Calculated properties

compound; space group; system; method; result
CoAsS; Pmn2_1; -; DFT-LDA; N(E) within ~0.2 eV of E_F 0.103 states/eV per atom
ScPtPd2; P4/mmm; at 15 GPa; mBEEF; "N(E) within ~0.2 eV of E_F 0.680 states/eV per atom; Fermi-surface average of v_F 3.912 10⁵ m/s"
BaCuAl6; P4/mmm; -; r²SCAN; N(E) within ~0.2 eV of E_F 0.270 states/eV per atom
Y4In3GaSe2; Pm; under uniaxial strain of +2.4% in the [010] direction, other dimensions fixed; GGA-PBEsol; "N(E) within ~0.2 eV of E_F 0.246 states/eV per atom; strain energy E_s 5.885 meV per atom; uniaxial normal stress (compression negative) 3.181 GPa"
rhombohedral Sb; -; -3% equibiaxial strain in (10-10); r²SCAN; "N(E) within ~0.2 eV of E_F 0.083 states/eV per atom; strain energy E_s 9.664 meV per atom; average in-plane normal stress (+ tensile, − compressive) -1.777 GPa"
Hf2PbN; P6_3/mmc; -; LDA (VWN); N(E) within ~0.2 eV of E_F 0.423 states/eV per atom
ScTiCu4GaAl; P4/mmm; -; HSE; N(E) within ~0.2 eV of E_F 0.217 states/eV per atom
SrGaSi; I4_1md; -; DFT-LDA; N(E) within ~0.2 eV of E_F 0.434 states/eV per atom